Calculated properties

monoclinic HfO2 [P21/c], substitutional Co on the Hf site, charge -2, spin 3/2, about C1 symmetry, nucleus: Hf with 7 O at 1.97 to 2.29 Å, 3.84 Å from the atom with the most spin
functional: HSE06
remark: hardly checked against measurements for such a metal; the isotropic part lacks core polarization
¹⁷⁷Hf isotropic hyperfine parameter a_iso: 2.91 MHz
dipolar ¹⁷⁷Hf hyperfine coupling constant T (A∥ = a_iso + 2T): 0.17 MHz